Computed values

cubic TlCaF₃, in the CsCaF₃ lattice by DFT (PBEsol) => bulk modulus 46 GPa
La₃TaO₇ [Cmmm, no. 65], +0.5% (001) biaxial strain by DFT (PBE) => longest distance from Ta to its first shell of neighbours 2.027 Å, strain normal to the (001) plane -0.297 %